Calculated properties

When the reaction Ru(EtCp)2* → Ru(cyclo[C(CHCH3)CHCHCHCH])(EtCp)* + H* on Ru(0001) precovered with 7.5 O per nm² (1.59 nm² surface supercell) is calculated with harmonic transition-state theory on optB88-vdW//rev-vdW-DF2 (remark: the same calculation in rev-vdW-DF2 missed its lab check on clean surfaces' barriers; the barrier may be too high, as the path starts above the reactants' lowest state; any barrier to entering the layer is left out; may be too fast, as any rise to the separated fragments isn't counted), the log10 of the reaction probability per collision from the gas (300 °C, if the layer doesn't block it) is -0.2. We ran harmonic transition-state theory on optB88-vdW//rev-vdW-DF2 on the elementary step MoOCl4* → MoCl4* + O* on H-covered Mo(110) with 10.7 preadsorbed H atoms per nm² (1.12 nm² surface supercell) (remark: the same calculation in rev-vdW-DF2 missed its lab check on clean surfaces' barriers; the layer rearranges into a higher form than its reference, and a lower one may exist; no saddle, as the path falls straight to the products; may be too fast, as any rise to the separated fragments isn't counted) and found that its log10 of the reaction probability per collision from the gas (300 °C, if the layer doesn't block it) is 0.0. When the dissociation step *Rh(CH2CHCH2)3 → *Rh(CH2CHCH2)2 + *CH2CHCH2 on H/Rh(111) with 12.7 H atoms per nm² already on the surface (1.57 nm² surface supercell) is calculated with harmonic transition-state theory on RPBE//rev-vdW-DF2 (remark: any barrier to entering the layer is left out; DFT didn't follow the whole path; may be too fast, as any rise to the separated fragments isn't counted), the log10 of the reaction probability per collision from the gas (300 °C, if the layer doesn't block it) is -12.2.